Computed values

## CuP2 (P21/c)
GLLB-SC results
calculated excess of the least direct gap over the band gap in GLLB-SC: 0.03 eV

## Gd₁₆Si₇O₄₀As (P1)
r²SCAN results
formation energy: -3.47 eV per atom

## Lu3TaV7SiO24 (P1)
HSE06 results
remark: the magnetic order is undecided
net magnetic moment: 0.14 μB per atom

## Tl₂GdCa(001) surface (Amm2)
RPBE results
remark: on the Gd side of (001), next to Gd and Tl
barrier to splitting adsorbed N2 in RPBE: 2.05 eV
barrier to splitting gaseous N2 in RPBE: 0.32 eV
transition-state energy for splitting N2 in RPBE: 0.32 eV

## Ga₂ZrGe (Cmcm)
r²SCAN results
formation energy: -0.46 eV per atom

## Ta₄LaO₁₂ (Im-3m)
r²SCAN results
formation energy: -3.07 eV per atom

## AlZn₂SbSe₂ (C222)
G0W0@r²SCAN (with r²SCAN's spin-orbit coupling added) results
calculated least direct gap by G0W0 with spin-orbit coupling: 1.72 eV
calculated excess of the least direct gap over the band gap by G0W0 with spin-orbit coupling: 0.00 eV

## PdCaO₂ (I4₁/amd)
r²SCANh results
volume: 12.0 Å³ per atom

## K7In7Al2S16 (P1)
r²SCAN+rVV10 results
density: 3.19 g/cm³
energy above competing phases: 18 meV/atom
cohesive energy: 3.73 eV/atom

## Hf₂Cu₇Ba₁₆Te₇O₄₈ (P4/mmm)
r²SCAN+U results
volume: 13.7 Å³ per atom

## Y2NH3 (I-42d)
r²SCAN results
volume: 12.8 Å³ per atom

## Hf₆Y₅La₂N₁₅ (Cm)
r²SCAN results
density: 8.64 g/cm³
energy above competing phases: 21 meV/atom
cohesive energy: 6.84 eV/atom

## MnMgO₄(100) surface (P-1)
r²SCAN results
surface energy: 0.41 J/m²

## Sn₂Pd₂TiSc (P-4m2)
LDA results
volume: 19.6 Å³ per atom

## TaNiNdCaO₆ (Pc)
r²SCAN+U results
volume: 12.1 Å³ per atom

## Ta₂HfY₂Ge₄ (P2₁/c)
r²SCAN results
formation energy: -0.75 eV per atom